Calculated properties

## TaNiO4 (space group I4_1md, tetragonal), (100) slab, 9.8 Å film
PBEsol results
vacuum work function: 6.80 eV

## CuPt3 (space group R-3m, rhombohedral), (11-20) slab, 4.1 Å film
PBEsol results
vacuum work function: 5.27 eV